[r2SCAN+rVV10] C14H8N2 (P2_1, monoclinic), under an applied pressure of 3 GPa (remark: doubtful: this method may have relaxed the cell to another structure than the given one): hole effective mass (harmonic mean over directions) = 1.790 mₑ
[PBEsol] Zn2BeMgO4 (I-42m, tetragonal): formation enthalpy = -2.09 eV/atom
[PBEsol] RhCo5Mo2 (Amm2, orthorhombic), +1% (010) biaxial strain: mean atomic volume = 11.7 Å3/atom
[OFR2] V2CrFe (Fm-3m): D(E) averaged from about 0.2 eV below to about 0.2 eV above E_F = 0.405 states/eV per atom
[revTPSS] AuSrO2 (Cmmm, orthorhombic) (remark: doubtful: it includes the strain energy of another functional's geometry): formation enthalpy = -1.42 eV/atom
[rVV10+SOC] shandite-type Pb2Rh3S2, +1.6% (0001) biaxial strain: D(E) averaged from about 0.2 eV below to about 0.2 eV above E_F = 0.603 states/eV per atom
[DD-r2SCANH] C14H12O8S4 (P-1, triclinic), ε_[001] = -1%, uniaxial: theoretical E_g (direct) = 2.789 eV
[r2SCAN+rVV10] alpha-SnSe (Pnma), -0.75% uniaxial strain along [001]: longest Se–X distance (X = first-shell neighbor) = 2.779 Å, mean lateral strain ε_lat = 0.216 %
[PBEsol] HfMnIrSn (F-43m): theoretical E_g (direct) = 0.178 eV
[PBEsol] ordered LiIn0.5Ga0.5SeTe (Fmm2, orthorhombic): energy per atom referenced to the C2 atomic arrangement = 16.96 meV per atom
[PBEsol] ordered Rb2MgSn0.5Si0.5 (Amm2, orthorhombic): formation enthalpy = -0.05 eV/atom
[HSE06] Cu2AgTi (Pmm2, orthorhombic), in the unit cell of CoAgCu2 (remark: doubtful): D(E) averaged from about 0.2 eV below to about 0.2 eV above E_F = 0.346 states/eV per atom
[mBJ] TiHfYKO6 (F-43m, cubic), under an applied pressure of 8 GPa: theoretical E_g (direct) = 3.380 eV
[PBEsol+SOC] RuSi2 (Fm-3m): D(E) averaged from about 0.2 eV below to about 0.2 eV above E_F = 0.732 states/eV per atom, Fermi velocity averaged over the Fermi surface = 5.679 10⁵ m/s
[PBEsol+SOC] AlHg4Hf5 (P4/mmm, tetragonal), in the unit cell of Hf5Zn4Al: D(E) averaged from about 0.2 eV below to about 0.2 eV above E_F = 0.626 states/eV per atom
[HISS] Ni3Pd3Co4 (P3m1, trigonal), ε_[11-20] = -2%, uniaxial: D(E) averaged from about 0.2 eV below to about 0.2 eV above E_F = 0.266 states/eV per atom, degree of spin polarisation around E_F = -17.42 %, maximum site-projected spin moment = 2.093 μB